{"compound": "O6Si2V", "space_group": "C2/c", "system": "(001)-oriented surface, 7.5 Å slab", "method": "GGA-PBEsol", "DOS within ~0.2 eV of EF [states/eV per atom]": 0.320, "spin polarisation of the electronic states near the Fermi level [%]": 99.59, "largest on-site spin moment [μB]": 1.576}
{"compound": "AsGa3InSb3", "space_group": "Cm", "system": "(010)-oriented surface, 8.3 Å slab", "method": "HSE", "remark": "doubtful", "DOS within ~0.2 eV of EF [states/eV per atom]": 0.259}
{"compound": "Ni3Rh2", "system": "(0001) slab, t_film ≈ 10 Å, surface ∥ parent {111}_cubic, outermost Ni → Co", "method": "HISS", "DOS within ~0.2 eV of EF [states/eV per atom]": 0.219, "spin polarisation of the electronic states near the Fermi level [%]": 34.28, "largest on-site spin moment [μB]": 2.377}
{"compound": "Co2Sc3Zr2", "space_group": "C2/m", "method": "HSE", "DOS within ~0.2 eV of EF [states/eV per atom]": 0.654}